r2SCAN+rVV10 run on α-Sr2VO4 [I4/mmm] finished: net spin moment = 0.14 μB/atom
r²SCAN run on tetragonal SrCuCrAs2 [I-4m2], (100) face, 6.0 Å film finished: net spin moment = 0.60 μB/atom
r2SCAN+rVV10 run on tetragonal Rb2NiBr5 [I4mm] finished: net spin moment = 0.12 μB/atom
GGA-PBEsol run on CrCo2 [Cmcm], (001) surface, 3.9 Å film (remark: doubtful) finished: net spin moment = 0.16 μB/atom
r²SCAN run on tetragonal BaMn2Bi2 [I4/mmm], (101) face, 8.6 Å film (remark: not the ground state) finished: net spin moment = 1.95 μB/atom
GGA-PBEsol run on rhombohedral Mn2AuC [R-3m], (11-20) face, 4.3 Å film finished: net spin moment = 1.38 μB/atom
r²SCAN run on NaFeP [P4/nmm], (101) surface, 9.8 Å film finished: net spin moment = 0.74 μB/atom
HSE06 run on tetragonal CoPtNi3 [I4mm], (110) face, 5.5 Å film finished: net spin moment = 1.06 μB/atom
HSEsol run on double perovskite In2MnNiO6, (010) face, 10.6 Å film finished: net spin moment = 0.50 μB/atom
LDA run on aluminium diboride (AlB2), slab model of the (10-11) surface, about 10 Å thick, with Mn for the outermost Al finished: net spin moment = 0.39 μB/atom
HISS run on FeAu4 [I4/mmm], (001) surface, 9.9 Å film finished: net spin moment = 0.69 μB/atom
GGA-PBEsol run on tetragonal CoPt8 [I4/mmm], (100) face, 16.5 Å film finished: net spin moment = 0.43 μB/atom
HSE06 run on monoclinic SrMnZrN3 [P21/m], (110) face, 9.0 Å film finished: net spin moment = 0.28 μB/atom
GGA-PBEsol run on Ca2CuFeO3Se [P4/nmm], (100) surface, 3.8 Å film finished: net spin moment = 0.59 μB/atom
r²SCAN run on hexagonal Mn4ZnGaC2 [P-6m2] finished: net spin moment = 1.21 μB/atom
rev-vdW-DF2 run on monoclinic CrClBr2 [C2/m], two-dimensional structure, 2 layers finished: net spin moment = 0.75 μB/atom
GGA-PBEsol run on tetragonal U2Ir2In [P4/mbm], (100) face, 7.6 Å film finished: net spin moment = 0.68 μB/atom
GGA-PBEsol run on tetragonal BaFeSi3 [I4mm], (100) face, 10.6 Å film finished: net spin moment = 0.18 μB/atom
GGA-PBEsol run on orthorhombic MnFe3Co2 [Cmmm], (100) face, 7.9 Å film finished: net spin moment = 2.22 μB/atom
PBEsol+U run on tetragonal CaCoF4 [I41/a], (101) face, 9.4 Å film finished: net spin moment = 0.50 μB/atom
vdW-DF-cx run on CoNi2Cu2 [P-3m1], (10-10) surface, 8.6 Å film finished: net spin moment = 0.59 μB/atom
BEEF-vdW run on hexagonal Co4PdNi [P-6m2], (11-20) face, 3.8 Å film finished: net spin moment = 1.41 μB/atom
PBEsol+U run on Ag2CrO2 [P-3m1], (10-10) surface, 10.1 Å film finished: net spin moment = 0.56 μB/atom
EV93 run on tetragonal FeCu8 [I4/mmm], (110) face, 10.7 Å film (remark: not the ground state) finished: net spin moment = 0.32 μB/atom
HSEsol run on orthorhombic Cr2Se2ClI [Pmm2], two-dimensional structure, 1 layer finished: net spin moment = 1.00 μB/atom
HSE06 run on monoclinic gadolinium scandium oxide (GdScO3) [P21/m], (010) face, 7.7 Å film finished: net spin moment = 1.40 μB/atom
GGA-PBEsol run on TaCo2 [Fd-3m] finished: net spin moment = 0.19 μB/atom
GGA-PBEsol run on trigonal Fe9PtPd2 [P-3m1], (0001) face, 6.4 Å film finished: net spin moment = 2.20 μB/atom
PBEsol+SOC run on monoclinic EuSnF7 [P21], (001) face, 8.1 Å film finished: net spin moment = 0.66 μB/atom
GGA-PBEsol run on monoclinic AlV3O6 [Cm] finished: net spin moment = 0.54 μB/atom
GGA-PBEsol run on rhombohedral Pt3Ni [R-3m], (11-20) face, 8.2 Å film finished: net spin moment = 0.37 μB/atom
r2SCAN+D3(BJ) run on cubic BaCaRuAlO6 [F-43m] (remark: not the ground state) finished: net spin moment = 0.30 μB/atom